Simulation summary

Q: What does HSE give for interstitial H near the interface of HfO2 on Ge(001) (0.4 Å into the Ge from interface 2, the lower (001) face of Ge against HfO2, bonded to 1 O at charge +1, bonded to 1 O at charge -1) (remark: one site in one model; one charge is only metastable; its rebonding leaves an atom further out short of a bond; its depth differs with its charge; this method missed its lab check; includes rebonding)?
A: The mass-weighted displacement ΔQ between the charge states (+1/0) is 9.2 amu^½ Å.

Task: estimate the HISS result for Ga_{Al}–Vac_{Al} in aluminum nitride (total magnetization (μB): 2 for q = -1, 1 for q = -2).
Answer: mass-weighted displacement ΔQ between the charge states (-1/-2) 1.26 amu^½ Å and largest displacement of an atom between the charge states (-1/-2) 0.12 Å